Simulation summary

Task: estimate the PBEsol (partly with r2SCAN force constants) + T-matrix and Boltzmann transport result for a La substitutional on Ga (La_Ga) in ZnInGaO4 (No. 160) (ordered model, q = 0, orientational average) (remark: the same calculation in r2SCAN missed its lab check; the real, disordered material conducts heat much less well).
Answer: lattice thermal conductivity at 300 K (1e17 defects/cm³) 23.2 W/(m K), lattice thermal conductivity at 300 K (1e18 defects/cm³) 23.1 W/(m K), lattice thermal conductivity at 300 K (1e19 defects/cm³) 21.9 W/(m K), lattice thermal conductivity at 300 K (1e20 defects/cm³) 17.5 W/(m K) and lattice thermal conductivity at 300 K (1e21 defects/cm³) 10.2 W/(m K)

Task: estimate the RPBE//r2SCAN+rVV10 result for the reaction O-WCl4* + H2O → O-WCl3(OH)* + HCl (co-reactant's ligand exchange; following O-H* + WCl5 → O-WCl4* + HCl; the grafted W is bonded to one O and one OH of the surface) on α-cristobalite SiO2(101) with 4.9 single silanols per nm² (1.63 nm² cell) (remark: r2SCAN+rVV10 missed its lab check on barriers; the saddle may be that of another motion).
Answer: activation barrier (from the adsorbed state) 0.98 eV, transition-state energy (relative to the separated reactants) 0.00 eV, reverse barrier (from the adsorbed products) 0.02 eV and overall barrier (largest rise from any state to a later one, desorption included) 0.98 eV